Simulation summary

orthorhombic barium chloride(010) slab (Pnma, orthorhombic), 4.7 Å film | GGA-PBE | average nearest-neighbor distance 3.064 Å | geometric slab thickness excluding atomic radii 2.937 Å | shortest interatomic distance 3.064 Å
Mo (molybdenum), (001)-oriented film, about 8 Å thick, with Au for the outermost Mo | r²SCAN | density of states N(E) averaged over approximately EF ± 0.2 eV 0.885 states/eV per atom
HfSnSeS3 (C2/m) | HSE (remark: doubtful: it includes the strain energy of another functional's geometry) | enthalpy of mixing ΔH_mix from the P3̄m1 end members Sn₂SeS₃ and Hf₂SeS₃ 44.76 meV atom⁻¹
high-temperature clinoenstatite (magnesium metasilicate) (C2/c, monoclinic), (001) slab, 9.8 Å film | r²SCAN | specific surface energy 1.26 J/m2
VNbLu₂O₈ (I4̄, tetragonal), zirconium dopant on a lutetium site (Zr_Lu) (site 2 of 2), 1 in 4 | HSE | theoretical largest gap near EF 2.188 eV | theoretical energy gap between occupied and unoccupied states 0.839 eV | cell spin magnetic moment 1 μB | maximum spin magnetic moment on a single atom 0.710 μB
Ga₅Pd (I4/mcm, tetragonal) | GGA-PBEsol | unit-cell edge length a 6.399 Å | c-axis lattice parameter 9.944 Å [observed: a = 6.448, c = 10.003 Å (Ga5Pd type)]
Sc₂CN(110) slab (P4/mmm, tetragonal), 4.6 Å film | GGA-PBEsol | work function 4.17 eV
InAl₃P₂As₂ (Fmm2, orthorhombic) | GGA-PBEsol | V/N 22.8 Å³ per atom
ordered Si₀.₅Ge₀.₅ (Imm2, orthorhombic), arsenic dopant on a germanium site (As_Ge) (site 1 of 5), 20% As | GFN1-xTB (tight binding) | theoretical largest gap near EF 0.438 eV | theoretical energy gap between occupied and unoccupied states 0.000 eV [observed: Si0.5Ge0.5 (alloy, amorphous): optical gap = 1.45 eV (film, hydrogenated a-Si,Ge:H, about 50 at.% Ge, glow discharge, Tauc plot)]
Al2PAs (R3m), Hg substituting for Al (next to 1 As and 3 P), under +4.5% of biaxial strain in the (0001) plane ({111} on the underlying cubic axes), 1 in 14 | GGA-PBEsol | unit-cell edge length a 4.119 Å | c-axis lattice parameter 18.87 Å | average distance from the dopant site to its 4 nearest neighbors 2.609 Å | change in cell volume per atom -0.061 %
Al₂CoRu (P4/mmm, tetragonal), neutral vacancy on the ruthenium sublattice (V_Ru), 32-atom cell | GGA-PBEsol | density of states N(E) averaged over approximately EF ± 0.4 eV 0.557 states/eV per atom
MnTiO₃ (R3c, rhombohedral), neutral vacancy on the manganese sublattice (V_Mn), 40-atom cell, from the pure elements | GGA-PBEsol | E_f 0.93 eV
VPtNi (Pmmm), (110) surface, 8.5 Å film | GGA-PBEsol | density of states N(E) averaged over approximately EF ± 0.2 eV 1.126 states/eV per atom
WMoSi4, (100) film, about 8 Å thick ({001} on the underlying tetragonal axes), with Al for the outermost Si | GGA-PBE | work function 3.30 eV
Sc2InN3 (I4/mmm), O substituting for N (next to 4 In and 2 Sc), 1 in 15 | GGA-PBEsol (remark: doubtful: it includes the strain energy of another functional's geometry) | substitutional energy -2.48 eV
MnCoPd2 (Pmmm), (110) surface, 8.9 Å film | GGA-PBE | average nearest-neighbor distance 2.567 Å | geometric slab thickness excluding atomic radii 6.788 Å | shortest interatomic distance 2.398 Å
CaPbS2 (R-3m), (11-20) surface, 8.1 Å film | PET-OMAD-S (machine-learned potential) | specific surface energy 0.61 J/m2
CdPSe₃ (R3̄, rhombohedral), nanosheet, 2 layers | LDA | E_vac − E_CBM 4.53 eV
In2NAs (P3m1) | GGA-PBE | density of states N(E) averaged over approximately EF ± 0.2 eV 0.199 states/eV per atom
Cd₈Rb₂As₃P₃ (P2/m, monoclinic) | GGA-PBEsol (remark: doubtful: it includes the strain energy of another functional's geometry) | enthalpy of mixing ΔH_mix from the R3̄m end members RbCd₄As₃ and RbCd₄P₃ 2.935 meV atom⁻¹
Sc6VTe2 (P-62m) | LDA | V/N 21.1 Å³ per atom
CsCdBr3 (P63/mmc), (10-10) surface, 13.2 Å film | r²SCAN | average nearest-neighbor distance 2.975 Å | geometric slab thickness excluding atomic radii 11.18 Å | shortest interatomic distance 2.762 Å
bcc Fe (Im-3m), (111) surface, 7.2 Å film | GGA-PBEsol (remark: doubtful) | density of states N(E) averaged over approximately EF ± 0.2 eV 1.286 states/eV per atom
perovskite barium tin oxide | MACE-MPA-0 (machine-learned potential) | bulk modulus B 133 GPa [observed: bulk modulus = 145.87 GPa (cubic, ceramic, 298 K, about 95% dense, derived from measured E and G)]
Si₅C (I4̄m2, tetragonal), neutral vacancy on the silicon sublattice (V_Si) (site 1 of 3), 30-atom cell | GFN1-xTB (tight binding) | density of states N(E) averaged over approximately EF ± 0.4 eV 0.090 states/eV per atom
BiSb₃Te₆, nanosheet | LDA | theoretical band-gap energy 0.69 eV
Cs₂TiF₆ (caesium hexafluorotitanate) (P3̄m1, trigonal), oxygen dopant on a fluorine site (O_F), 5.56% O | GGA-PBEsol | cell spin magnetic moment 1 μB | maximum spin magnetic moment on a single atom 0.750 μB
In₃PAsSb (Cm, monoclinic) | LAK | theoretical band-gap energy 0.32 eV
Si₃C (P4̄m2, tetragonal), under +1.2% of biaxial strain in the (001) plane | GGA-PBEsol | unit-cell edge length a 3.454 Å | c-axis lattice parameter 4.970 Å
MgAl (R-3m), Ge substituting for Al, 1 in 16 | GGA-PBEsol | density of states N(E) averaged over approximately EF ± 0.4 eV 0.435 states/eV per atom
AlGaCu₂O₄ (Pnnm, orthorhombic) | GGA-PBEsol | CBM effective mass 0.56 m_e
BiSb3SeTe5 (Cm), sheet, 1 layer | HSE06@PBE | theoretical band-gap energy 1.04 eV